DFT results

Calculations on LaSiN2H [No. 29] with DFT-PBEsol yield a formation energy of -1.2 eV per atom. With Boltzmann equation in r2SCAN, we obtain for Cr2SiO5 [No. 2] (temperature: 600) (remark: without scattering by spins) an average lattice thermal conductivity at 600 K (r2SCAN) of 14.0 W/(m K), a lattice contribution to the thermal conductivity along the least conducting axis at 600 K, calculated by solving the BTE with the r²SCAN functional of 13.04 W/(m K) and a ratio of κL in the most conductive direction to that in the least conductive at 600 K (Boltzmann transport, r²SCAN) of 1.21. With DFT-r2SCAN, we obtain for 2H-copper scandium oxide [No. 194] (temperature: 300) a lattice contribution to the thermal conductivity at room temperature, maximized over direction (Boltzmann equation, r2SCAN functional) of 33.94 W/(m K), an average LTC at room temperature excluding isotope scattering, from r2SCAN Boltzmann transport calculations of 25.88 W/(m K), a Γ_4ph/Γ_total of heat-carrying phonons at room temperature (r2SCAN, BTE) of 11.5 %, a phonon MFP at 50% of cumulative κL at room temperature from the Boltzmann transport equation with r2SCAN of 102.7 nm and a c-axis lattice thermal conductivity at room temperature from the Boltzmann transport equation with r2SCAN of 33.94 W/(m K). With DFT-r2SCAN, we obtain for SrGeO3 [Pm-3m] an ion-clamped dielectric constant (r²SCAN) of 4.28.